Simulation summary

[DFT-PBEsol] ScCo₃B₂ (space group P6/mmm): density of states within about 0.4 eV of the Fermi energy = 0.621 states/eV per atom, highest phonon frequency at q = 0 for the cell used in the calculation = 727.1 cm^-1
[AM05] WNi₃ (space group R3̄m): density of states within about 0.4 eV of the Fermi energy = 1.506 states/eV per atom, electron spin polarization in an energy window around E_F = 19.71 %, maximum local spin moment = 0.583 Bohr magnetons
[DFT-r2SCAN] NbPt3 (space group Fmmm): density of states within about 0.4 eV of the Fermi energy = 0.509 states/eV per atom, highest phonon frequency at q = 0 for the cell used in the calculation = 179.5 cm^-1
[DFT-PBEsol] LiScPt (space group P2₁/m): density of states within about 0.4 eV of the Fermi energy = 0.588 states/eV per atom, highest phonon frequency at q = 0 for the cell used in the calculation = 507.7 cm^-1
[DFT-HSE06] V₃C₂Si (space group P6₃/mmc): density of states within about 0.4 eV of the Fermi energy = 0.497 states/eV per atom
[DFT (LDA)] MgMnPt₂ (space group Pmmm), +2.25% [110] uniaxial strain: density of states within about 0.4 eV of the Fermi energy = 0.407 states/eV per atom, maximum local spin moment = 3.768 Bohr magnetons
[vdW-DF3-opt2] Nb₅Rh (space group P2/m): density of states within about 0.4 eV of the Fermi energy = 0.872 states/eV per atom
[DFT-PBEsol] Co4HfZrGe4 (space group Cmmm): density of states within about 0.4 eV of the Fermi energy = 0.689 states/eV per atom, arithmetic mean of the Voigt and Reuss shear moduli = 84.60 GPa, Young's modulus (Voigt–Reuss–Hill average) = 219.6 GPa, highest phonon frequency at q = 0 for the cell used in the calculation = 353.5 cm^-1, ΔE_mix vs. I4/mmm Co₂ZrGe₂ and I4/mmm Co₂HfGe₂ = 0.014 meV atom⁻¹, Poisson's ratio (Voigt–Reuss–Hill average) = 0.298
[SCAN+rVV10] GaAl₃As₄ (space group P2/m): density of states within about 0.4 eV of the Fermi energy = 0.268 states/eV per atom
[DFT-r2SCAN] La₆Sb₂Bi₃As (space group C2): density of states within about 0.4 eV of the Fermi energy = 0.125 states/eV per atom, highest phonon frequency at q = 0 for the cell used in the calculation = 144.2 cm^-1, ΔE_mix vs. Immm La₃SbAs₂ and Immm La₃SbBi₂ = 10.31 meV atom⁻¹
[MS-B86bl] Y₂ZrP₃ (space group Fmmm): density of states within about 0.4 eV of the Fermi energy = 0.266 states/eV per atom
[SCAN] Hf₂NbTe₆ (space group P3̄1m): density of states within about 0.4 eV of the Fermi energy = 0.510 states/eV per atom
[DFT-r2SCAN] MgLa₂ZrO (space group P4/mmm): density of states within about 0.4 eV of the Fermi energy = 0.917 states/eV per atom, highest phonon frequency at q = 0 for the cell used in the calculation = 488.5 cm^-1
[DFT-r2SCAN] SnGeMoSiO6 (space group R3): density of states within about 0.4 eV of the Fermi energy = 0.292 states/eV per atom, electron spin polarization in an energy window around E_F = 100 %, maximum local spin moment = 1.730 Bohr magnetons
[OFR2] CoPt4 (space group I4/m): density of states within about 0.4 eV of the Fermi energy = 1.224 states/eV per atom, electron spin polarization in an energy window around E_F = -19.76 %, maximum local spin moment = 2.023 Bohr magnetons
[WC] Nb₄VCrMn₆ (space group I4/mmm): density of states within about 0.4 eV of the Fermi energy = 0.925 states/eV per atom